Calculated properties

Task: estimate the rev-vdW-DF2//r2SCAN+rVV10 result for trimethylindium adsorbed on a full inhibitor layer of (dimethylamino)trimethylsilane (bound by SiMe3(NMe2) + H* → SiC3H9* + C2H7N; 2.7 per nm²), less one molecule per cell, on non-crystalline Al$_2$O$_3$ with 7.2 surface OH groups per square nanometer (simulation cell cross-section 1.11 nm²) (remark: not checked against measurements; one patch of a glass that a learned potential made; the slab has a lower form).
Answer: adsorption energy of the intact molecule, negative when bound -1.08 eV

Task: estimate the transition-state theory on optB88-vdW//r2SCAN+rVV10 result for the reaction Ru(EtCp)2 → C14H17Ru* + H* (by C-H scission, on the surface's metal atoms; Ru(EtCp)2 = bis(ethylcyclopentadienyl)ruthenium) at a full inhibitor layer of butanoic acid (bound by nPrCOOH → C4H7O2* + ½ H2; 5.6 per nm²) on TiN(100) (clean surface) (10 Pa gas pressure, 1.78 nm² cell) (remark: not checked against measurements; from a constrained structure, not a true saddle; the final products' energy is unknown; with estimated vibrations).
Answer: base-10 logarithm of the per-site net rate in s⁻¹ at 150 °C, assuming no competing reactions -47.0, base-10 logarithm of the per-site net rate in s⁻¹ at 250 °C, assuming no competing reactions -38.2 and base-10 logarithm of the per-site net rate in s⁻¹ at 350 °C, assuming no competing reactions -32.2

Task: estimate the rev-vdW-DF2//r2SCAN+rVV10 result for the reaction [C8H18O3P]* + HfCl4 → Cl* + [C8H18O3P]HfCl3* at a full inhibitor layer of octylphosphonic acid (bound by OctPO3H2 → PC8H18O3* + ½ H2; 5.4 per nm²) on bare Cu(111) (1.48 nm² cell) (remark: not checked against measurements).
Answer: ΔE$_{rxn}$ (separated reactants → adsorbed products) 1.39 eV

Q: What does transition-state theory on ωB97M-V//r2SCAN+rVV10 give for HfCl4 adsorbed on amorphous HfO2 with 6.7 F per nm² (1.19 nm² cell, gas at 10 Pa) (remark: not checked against measurements; includes a rearrangement of the surface; one patch of a glass that a learned potential made; the slab has a lower form)?
A: The log10 θ$_{eq}$ of the intact molecule at 250 °C, neglecting reactions is 0.0.

Q: What does HSE06-D3(BJ)//r2SCAN+rVV10 give for the reaction O-H* + Hf(NMe2)4 → O-Hf(NMe2)3* + HNMe2 (Hf(NMe2)4 = tetrakis(dimethylamido)hafnium) at a full inhibitor layer of aniline (bound by aniline + OH* → C6H6N* + H2O; 3.3 per nm²) on hydroxylated hexagonal La$_2$O$_3$(0001) (10.0 OH/nm²) (simulation cell cross-section 1.20 nm²) (remark: not checked against measurements; a product has no bond to the surface, and might desorb; a surface atom is drawn up, over an unknown barrier; the slab has a lower form; the surface has many forms, and lower ones may exist)?
A: The ΔE$_{rxn}$ (separated reactants → adsorbed products) is 1.34 eV.

Task: estimate the r2SCAN+rVV10 result for the reaction Mo(PhEt)* + H2 → MoH(PhEt·H)* on amorphous WO3 with 4.1 OH per nm² (a model of tungsten's native oxide), carrying the product of Mo(PhEt)2 → Mo(PhEt)* + PhEt (simulation cell cross-section 1.46 nm²) (remark: not checked against measurements; one patch of a glass that a learned potential made; the precursor's own reaction is doubtful).
Answer: ΔE$_{rxn}$ (separated reactants → adsorbed products) 0.14 eV

Q: What does transition-state theory on r2SCAN+rVV10 give for the reaction O-[C4H12NSi]* + Mo(NMe2)4 → O-Mo(NMe2)3* + [C4H12NSi]NMe2 (Mo(NMe2)4 = tetrakis(dimethylamido)molybdenum) at a full inhibitor layer of bis(dimethylamino)dimethylsilane (bound by SiMe2(NMe2)2 + H* → SiC4H12N* + C2H7N; 2.1 per nm²), less one molecule per cell, on non-crystalline SiO$_2$ with 4.1 surface OH groups per square nanometer (10 Pa gas pressure, 1.45 nm² cell) (remark: not checked against measurements; an unconfirmed saddle; one patch of a glass that a learned potential made; the reference layer relaxed to a lower form; the slab has a lower form; with estimated vibrations)?
A: The log10 of the prefactor of the reaction from the adsorbed state in s⁻¹ at 250 °C is 11.1 and the common logarithm of the forward reaction rate coefficient (per second, from the adsorbed state) at 250 °C is -8.3.

Q: What does transition-state theory on r2SCAN+rVV10 give for the reaction HfCl4 → HfCl3* + Cl* at a full inhibitor layer of bis(dimethylamino)dimethylsilane (bound by SiMe2(NMe2)2 → SiC4H12N* + C2H6N*; 1.3 per nm²) on bare cubic TaN(100), distorted (1.54 nm² cell, gas at 10 Pa) (remark: not checked against measurements; its electronic state is in doubt; the ideal slab's distortion is peculiar to this cell; with estimated vibrations)?
A: The log10 of the prefactor of the reaction from the adsorbed state in s⁻¹ at 250 °C is 13.1 and the common logarithm of the forward reaction rate coefficient (per second, from the adsorbed state) at 250 °C is 3.9.